Computed values

With r2SCAN, we obtain for Sc4N2S3 (C2/m, No. 12) (T = 300 K) a median speed (heat carriers along the best direction) of 2.8 km/s and a median lifetime (heat carriers along the best direction) of 7.1 ps. Calculations on valence-band holes in ZnHgTe2 (P-4m2, No. 115) with r2SCAN with spin–orbit coupling (remark: The undoped crystal's own electrons and holes change the coefficient by 10 μV/K or more up to 10¹⁸ per cm³ at 600 K and up to 10¹⁹ at 900 K, and the second set's often at heavier doping and lower temperature too. Those values, of which some even have their sign reversed, hang on the gap, and on giving electrons and holes the same relaxation time. r2SCAN usually makes a gap too narrow. HSE06 gives these bands a gap of 0.67 eV) yield a highest power factor over relaxation time (300 K) of 4.8 ×10¹⁰ W/(m K² s), a highest power factor over relaxation time (600 K) of 15 ×10¹⁰ W/(m K² s) and a highest power factor over relaxation time (900 K) of 28 ×10¹⁰ W/(m K² s). Calculations on VHfO4 (P2/c, No. 13) with HSE06 yield an electronic permittivity of 5.36, a refractive index of 2.31, a birefringence of 0.150, a reflectance below the gap of 0.157 and an electronic polarisability of 8.72 Å³ per formula unit. Calculations on PbIn4Sr3 (Cmcm, No. 63) with r2SCAN with spin–orbit coupling (remark: The undoped crystal's own electrons and holes change the coefficient by 10 μV/K or more up to 10²⁰ per cm³ at 300 K, up to 10²¹ at 600 K and up to 10²¹ at 900 K, and the second set's often at heavier doping and lower temperature too. Those values hang on the overlap, and on giving electrons and holes the same relaxation time. r2SCAN can close a real gap. HSE06 gives these bands no gap) yield a undoped conductivity over relaxation time (c, 300 K) of 29 ×10¹⁸ per Ω m s, a undoped conductivity over relaxation time (c, 600 K) of 31 ×10¹⁸ per Ω m s and a undoped conductivity over relaxation time (c, 900 K) of 36 ×10¹⁸ per Ω m s. With r2SCAN, we obtain for ZnK2Si2O6 (C222_1, No. 20) a rms displacement along one axis at 298 K (K) of 0.138 Å, a rms displacement along one axis at 298 K (Zn) of 0.090 Å, a rms displacement along one axis at 298 K (Si) of 0.082 Å and a rms displacement along one axis at 298 K (O) of 0.109 Å. Calculations on AlInZnTe3Se (P1, No. 1) with HSE06 with spin–orbit coupling yield a undoped conductivity over relaxation time (900 K) of 6.4e-05 ×10¹⁸ per Ω m s. Calculations on type-II clathrate germanium (T = 600 K) with r2SCAN yield a frequency below which heat is carried (50%) of 38 cm-1 and a frequency below which heat is carried (90%) of 91 cm-1. With r2SCAN and r2SCAN+rVV10, we obtain for Ag2SiTe3 (Cmc2_1, No. 36) a highest polar longitudinal frequency of 378 cm-1. With r2SCAN, we obtain for In2BiSbO8 (Cmmm, No. 65) a rms displacement along one axis at 298 K (Bi) of 0.061 Å, a rms displacement along one axis at 298 K (In) of 0.065 Å, a rms displacement along one axis at 298 K (Sb) of 0.057 Å and a rms displacement along one axis at 298 K (O) of 0.085 Å. With r2SCAN+rVV10, we obtain for Ba2ZnSnS5 (Cmc21) a rms displacement along one axis at 0 K (Ba) of 0.041 Å, a rms displacement along one axis at 0 K (Zn) of 0.050 Å, a rms displacement along one axis at 0 K (Sn) of 0.039 Å and a rms displacement along one axis at 0 K (S) of 0.054 Å. With HSE06 with spin–orbit coupling, we obtain for Sr6P3N (R-3) a undoped carriers of each sign (900 K) of 8.9e+15 per cm³. With r2SCAN and r2SCAN+rVV10, we obtain for In3YLa2Te6 (C2/m, No. 12) an electronic permittivity of 10.1, an ionic permittivity of 13.8, a refractive index of 3.18, a birefringence of 0.169, a reflectance below the gap of 0.272 and an electronic polarisability of 76.3 Å³ per formula unit. With r2SCAN+U, we obtain for Y2V2O7 (P-1) (at 600 K) a median free path (heat carriers) of 20 nm, a median speed (heat carriers) of 3.2 km/s and a median lifetime (heat carriers) of 5.2 ps. Calculations on CoYC (P4_2/mmc, No. 131) with r2SCAN (remark: may be too low, without LO-TO splitting) yield a highest phonon frequency of 853 cm-1. With r2SCAN and r2SCAN+rVV10, we obtain for BCTSe (Ama2, No. 40) a highest polar longitudinal frequency of 248 cm-1. With r2SCAN with spin–orbit coupling, we obtain for electron transport in digallium tritelluride (I4_1md, No. 109) (remark: The undoped crystal's own electrons and holes change the coefficient by 10 μV/K or more up to 10¹⁸ per cm³ at 900 K, and the second set's often at heavier doping and lower temperature too. Those values hang on the gap, and on giving electrons and holes the same relaxation time. r2SCAN usually makes a gap too narrow. HSE06 gives these bands a gap of 1.41 eV) a highest power factor over relaxation time (300 K) of 12 ×10¹⁰ W/(m K² s), a highest power factor over relaxation time (600 K) of 29 ×10¹⁰ W/(m K² s) and a highest power factor over relaxation time (900 K) of 39 ×10¹⁰ W/(m K² s). With r2SCAN, we obtain for Ta3S5 (P1, No. 1) a nearest neighbours (Ta–S) of 2.35 Å. Calculations on germanium(II) sulfide (Imm2, No. 44) with r2SCAN+rVV10 (remark: has imaginary modes) yield a most imaginary phonon frequency of -33 cm-1, a highest phonon frequency of 341 cm-1 and a highest longitudinal phonon frequency at gamma of 339 cm-1. With r2SCAN, we obtain for half-Heusler SnIrNb (T = 300 K) a lattice thermal conductivity of 20 W/(m K), an isotopically pure lattice thermal conductivity of 21 W/(m K), a lattice thermal conductivity in 100 nm grains of 11 W/(m K), a lattice thermal diffusivity of 10 mm²/s, an isochoric heat capacity of 1.97 MJ/(m³ K) and a heat capacity weighted anharmonic linewidth percent of frequency of 0.37. Calculations on perovskite IrSrO3 (T = 300 K) with r2SCAN yield a cubic forces at classical thermal displacements percent of harmonic of 19, a four phonon percent of heat carrying phonons scattering of 12 and a tunnelling percent of conductivity of 13. Calculations on NiAs-type titanium(II) sulfide with r2SCAN yield a highest mode slope of 4.0 cm-1/GPa, a highest mode Gruneisen parameter of 1.65, a least Gruneisen parameter of modes from 50 cm-1 of 1.39 and a bulk modulus of 142 GPa. Calculations on holes in LaIrGe3 (I4mm) with HSE06 with spin–orbit coupling yield a Seebeck coefficient at 900 K (doping 1e+18 per cm³) of 2 μV/K, a Seebeck coefficient at 900 K (doping 1e+19 per cm³) of 2 μV/K, a Seebeck coefficient at 900 K (doping 1e+20 per cm³) of 2 μV/K and a Seebeck coefficient at 900 K (doping 1e+21 per cm³) of 3 μV/K. With r2SCAN+rVV10, we obtain for CdIn2GeAs4 (I-42m) (at 300 K) a lattice thermal conductivity within one 100 nm grain (a) of 3.8 W/(m K), a lattice thermal conductivity within one 100 nm grain (b) of 3.8 W/(m K) and a lattice thermal conductivity within one 100 nm grain (c) of 3.3 W/(m K). With r2SCAN, we obtain for hexagonal dilithium peroxide an energy above hull of 0.0 meV/atom, a cohesive energy of 3.74 eV/atom and a density of 2.39 g/cm³. Experiment gives it a density of 2.26 g/cm³.